When AlGaO<sub>3</sub> [No. 161] (under biaxial strain of -1.6% in the (0001) plane) is calculated with PBE, the out-of-plane strain ε<sub>⊥</sub> for the (0001) orientation is 0.959 %.

We ran PBE on B2AsSb [P3m1] (-2.4% biaxial strain in the (0001) plane) and found that its out-of-plane strain ε<sub>⊥</sub> for the (0001) orientation is 0.422 %.

We ran PBE on Co3Pd2Ni2 [R3m] (-0.8% biaxial strain in the (0001) plane) and found that its out-of-plane strain ε<sub>⊥</sub> for the (0001) orientation is 0.543 %.

We ran r2SCAN on Ge<sub>3</sub>Si<sub>3</sub>N<sub>8</sub> [No. 159] (under biaxial strain of +2% in the (0001) plane) and found that its out-of-plane strain ε<sub>⊥</sub> for the (0001) orientation is -1.060 %.